Relaxed structures from a DFT study of an extra Cl atom in amorphous Ir45Ta55

They can include metastable forms, forms that only their symmetry keeps from distorting, and reference structures, such as a clean host or a free molecule. Many lattices were held, and may come from another functional. Learned potentials proposed many of the starting structures, and made any amorphous part.

A cell of the glass after its guest was taken out (45 Ir and 55 Ta atoms), relaxed in r2SCAN:
100
Lattice="11.9287 0.1536 0.0631 0.1543 11.9629 -0.0994 0.0635 -0.0999 11.8183" pbc="T T T"
Ta 8.915 4.279 0.035
Ir 10.891 10.18 0.185
Ir 7.29 2.01 0.451
Ta 11.601 0.815 0.593
Ta 4.543 1.68 0.618
Ir 8.99 6.869 0.749
Ta 1.727 2.568 0.952
Ir 1.296 5.365 1.088
Ta 4.808 10.271 1.084
Ir 11.086 3.431 1.179
Ir 6.254 7.738 1.209
Ta 8.183 9.653 1.226
Ta 3.416 7.637 1.26
Ta 3.742 4.388 1.687
Ir 6.91 11.801 1.675
Ir 2.463 0.019 1.79
Ta 6.539 4.698 1.869
Ir 1.019 7.975 1.962
Ta 0.558 10.497 2.217
Ta 8.979 2.128 2.297
Ir 9.931 11.642 2.425
Ir 10.306 8.748 2.482
Ir 8.966 4.809 2.734
Ir 5.734 2.339 2.838
Ta 11.148 6.232 2.82
Ir 3.084 9.525 2.975
Ir 0.137 1.301 3.096
Ta 8.148 7.394 3.15
Ta 0.754 3.847 3.425
Ta 4.867 11.776 3.437
Ta 3.09 2.227 3.477
Ta 5.145 7.069 3.453
Ir 6.444 9.574 3.464
Ta 2.44 6.388 3.726
Ir 7.381 0.353 4.23
Ta 4.889 4.324 4.434
Ta 2.217 11.667 4.449
Ta 0.331 8.486 4.454
Ta 9.05 10.107 4.535
Ir 7.743 2.976 4.568
Ir 11.626 11.203 4.717
Ir 7.13 5.606 4.77
Ta 9.859 1.319 5.027
Ir 9.939 7.629 5.146
Ta 9.666 4.523 5.231
Ta 4.065 9.103 5.344
Ir 2.381 4.517 5.522
Ta 5.258 1.696 5.694
Ir 11.703 3.022 5.742
Ta 6.823 8.01 5.676
Ta 11.923 5.935 5.787
Ir 2.476 1.876 6.043
Ta 6.552 10.94 6.007
Ir 1.958 7.276 6.232
Ir 1.633 9.927 6.255
Ta 4.522 6.443 6.425
Ir 3.901 11.418 6.543
Ir 7.739 1.428 6.834
Ta 6.872 3.987 6.92
Ir 10.034 11.532 6.916
Ta 0.446 0.512 6.975
Ir 8.549 9.191 7.109
Ir 4.285 3.621 7.299
Ta 11.243 9.217 7.264
Ta 9.212 6.631 7.503
Ta 1.301 3.521 7.861
Ir 10.731 4.569 7.881
Ta 9.979 2.11 8.032
Ta 5.567 9.351 8.017
Ir 5.683 0.256 8.328
Ir 2.639 5.694 8.306
Ir 6.774 7.06 8.348
Ta 2.775 8.706 8.377
Ta 3.298 1.321 8.589
Ta 0.157 6.712 8.622
Ir 1.725 11.139 8.746
Ta 8.256 11.245 8.699
Ir 8.094 4.368 9.102
Ta 5.114 5.211 9.097
Ta 11.137 11.447 9.437
Ta 7.179 1.989 9.619
Ta 0.504 1.78 9.767
Ta 9.59 8.69 9.78
Ir 0.425 8.901 9.815
Ir 4.132 10.7 9.89
Ir 9.954 6.034 10.054
Ta 3.016 3.71 10.494
Ta 4.763 8.295 10.516
Ir 9.749 2.019 10.58
Ta 2.284 6.669 10.576
Ir 7.305 9.126 10.649
Ta 12.018 4.586 10.776
Ta 7.199 6.337 10.847
Ta 6.36 11.463 10.785
Ir 2.415 0.699 11.03
Ir 6.096 3.847 11.101
Ta 2.212 9.87 11.482
Ta 9.038 11.803 11.491
Ir 4.604 5.884 11.616
Ta 11.459 7.442 11.795

A cell of the glass after its guest was taken out (45 Ir and 55 Ta atoms), relaxed in r2SCAN:
100
Lattice="11.9287 0.1536 0.0631 0.1543 11.9629 -0.0994 0.0635 -0.0999 11.8183" pbc="T T T"
Ta 8.899 4.272 0.031
Ir 10.874 10.182 0.176
Ir 7.303 2.005 0.474
Ta 11.624 0.788 0.58
Ta 4.556 1.695 0.632
Ir 8.98 6.848 0.751
Ta 1.738 2.553 0.946
Ta 4.785 10.335 1.03
Ir 1.343 5.34 1.061
Ir 11.101 3.427 1.154
Ir 6.245 7.73 1.216
Ta 8.176 9.643 1.249
Ta 3.496 7.673 1.27
Ta 3.752 4.373 1.729
Ir 6.897 11.797 1.688
Ir 2.64 11.963 1.686
Ir 1.056 7.986 1.804
Ta 6.553 4.696 1.895
Ta 0.56 10.488 2.213
Ta 9.011 2.128 2.3
Ir 9.93 11.632 2.43
Ir 10.338 8.738 2.472
Ir 8.992 4.813 2.731
Ta 11.198 6.246 2.81
Ir 5.737 2.331 2.862
Ir 3.091 9.521 2.987
Ir 0.129 1.287 3.071
Ta 8.168 7.398 3.156
Ta 0.771 3.833 3.417
Ta 3.085 2.206 3.487
Ta 5.155 7.046 3.496
Ir 6.394 9.555 3.464
Ta 4.863 11.77 3.475
Ta 2.419 6.399 3.691
Ir 7.385 0.352 4.234
Ta 0.402 8.499 4.413
Ta 4.896 4.323 4.465
Ta 9.05 10.111 4.534
Ta 2.209 11.65 4.453
Ir 7.76 2.972 4.57
Ir 11.618 11.21 4.719
Ir 7.15 5.603 4.77
Ta 9.862 1.322 5.039
Ir 9.983 7.661 5.139
Ta 9.691 4.529 5.209
Ta 4.048 9.092 5.358
Ir 2.387 4.52 5.5
Ta 5.281 1.711 5.726
Ir 11.717 3.024 5.732
Ta 6.831 8.01 5.671
Ta 11.934 5.949 5.757
Ir 2.487 1.874 6.038
Ta 6.546 10.932 6.002
Ir 1.963 7.267 6.251
Ir 1.615 9.922 6.272
Ta 4.518 6.452 6.472
Ir 3.89 11.403 6.557
Ir 7.747 1.425 6.843
Ta 6.891 3.997 6.915
Ir 10.03 11.531 6.927
Ta 0.445 0.529 6.976
Ir 8.548 9.189 7.11
Ta 11.233 9.212 7.24
Ir 4.266 3.628 7.32
Ta 9.212 6.624 7.463
Ta 1.314 3.555 7.849
Ir 10.729 4.574 7.859
Ta 5.569 9.331 8.011
Ta 9.977 2.123 8.053
Ir 5.679 0.259 8.312
Ir 2.641 5.721 8.395
Ir 6.8 7.061 8.372
Ta 2.738 8.707 8.381
Ta 3.305 1.337 8.588
Ta 0.147 6.706 8.615
Ta 8.237 11.241 8.701
Ir 1.702 11.158 8.758
Ir 8.076 4.361 9.121
Ta 5.159 5.167 9.1
Ta 11.111 11.476 9.425
Ta 7.171 1.989 9.632
Ta 0.513 1.802 9.768
Ta 9.54 8.684 9.775
Ir 0.371 8.923 9.769
Ir 4.117 10.675 9.837
Ir 9.928 6.031 10.026
Ta 3.059 3.719 10.506
Ta 4.736 8.261 10.485
Ir 9.755 1.997 10.6
Ta 2.216 6.718 10.652
Ir 7.258 9.143 10.673
Ta 11.986 4.59 10.768
Ta 6.33 11.488 10.772
Ta 7.171 6.336 10.874
Ir 2.44 0.708 11.021
Ir 6.084 3.831 11.138
Ta 2.193 9.87 11.451
Ta 9.015 11.778 11.5
Ir 4.569 5.859 11.62
Ta 11.408 7.464 11.765

A cell of the glass with one added Cl atom (1 Cl, 45 Ir and 55 Ta atoms), relaxed in r2SCAN:
101
Lattice="11.9287 0.1536 0.0631 0.1543 11.9629 -0.0994 0.0635 -0.0999 11.8183" pbc="T T T"
Ta 11.365 7.809 0.001
Ta 9.014 4.285 0.098
Ir 10.638 10.329 0.111
Ir 7.149 2.325 0.256
Ta 10.979 1.217 0.728
Ta 4.546 1.752 0.794
Ir 9.168 6.836 0.872
Ta 1.577 2.279 0.951
Ta 5.082 10.062 0.969
Ir 6.409 7.648 1.129
Ta 8.264 9.634 1.141
Ir 1.33 5.234 1.236
Ta 3.724 7.168 1.214
Ir 2.985 11.633 1.431
Ir 6.921 11.874 1.511
Ir 11.057 3.64 1.617
Ir 1.185 7.925 1.733
Ta 6.564 4.807 1.864
Ta 3.603 4.271 1.957
Ta 0.555 10.576 1.979
Ta 8.638 2.201 2.285
Ir 9.82 11.738 2.386
Ir 10.472 8.868 2.549
Ir 5.828 2.441 2.874
Ir 8.949 4.896 2.853
Ta 11.245 6.279 2.901
Ir 3.259 9.306 2.902
Ir 0.187 1.244 3.248
Ta 8.208 7.459 3.175
Ir 6.36 9.567 3.344
Ta 3.095 1.991 3.448
Ta 4.892 11.73 3.439
Ta 5.19 7.068 3.505
Ta 0.896 3.79 3.584
Ta 2.443 6.391 3.713
Ir 7.376 0.397 4.147
Ta 0.687 8.498 4.335
Ta 2.198 11.437 4.282
Ta 4.981 4.362 4.543
Ta 8.965 10.082 4.511
Ir 7.803 3.027 4.625
Ir 11.564 11.016 4.603
Ir 7.21 5.673 4.808
Ta 9.892 1.285 4.974
Ir 10.163 7.723 5.202
Ta 9.749 4.598 5.271
Ta 4.055 9.072 5.381
Ir 2.556 4.556 5.512
Ta 5.33 1.773 5.617
Ta 6.845 8.058 5.647
Ir 11.698 3.008 5.832
Ta 11.987 5.993 5.824
Ir 2.409 1.903 5.894
Ta 6.555 10.961 5.945
Ir 2.069 7.187 6.344
Ir 1.662 9.914 6.326
Ir 4 11.502 6.271
Ta 4.673 6.497 6.72
Ta 0.456 0.414 6.849
Ir 7.814 1.413 6.773
Ta 7.009 4.069 6.892
Ir 10.022 11.497 6.87
Ir 8.558 9.19 7.135
Ta 11.29 9.188 7.208
Ir 4.418 3.611 7.344
Ta 9.311 6.672 7.535
Ta 1.4 3.713 7.848
Ta 10.116 2.132 7.892
Ir 10.887 4.632 7.951
Ta 5.585 9.44 8.051
Ir 5.609 0.52 8.198
Ta 3.16 1.414 8.32
Ir 6.855 7.192 8.355
Ta 2.745 8.515 8.378
Ir 2.929 5.764 8.627
Ta 8.102 11.264 8.589
Ir 1.76 11.242 8.67
Ta 0.29 6.765 8.771
Ir 8.251 4.572 9.091
Ta 5.537 4.952 9.248
Ta 7.41 2.21 9.342
Ta 11.006 11.524 9.392
Ta 0.602 1.781 9.708
Ta 9.486 8.831 9.796
Ir 0.453 9.096 9.819
Cl 3.972 10.173 9.81
Ir 5.041 2.483 10.075
Ir 10.13 6.149 10.109
Ir 9.727 2.11 10.437
Ta 4.799 7.802 10.407
Ta 6.025 11.713 10.535
Ta 2.792 3.697 10.594
Ir 7.055 9.237 10.582
Ta 7.511 6.473 10.807
Ir 2.939 0.912 10.858
Ta 2.151 6.598 10.885
Ta 11.905 4.415 11.057
Ta 8.725 11.861 11.297
Ir 1.014 11.536 11.352
Ir 5.074 5.278 11.681
Ta 2.462 9.286 11.729
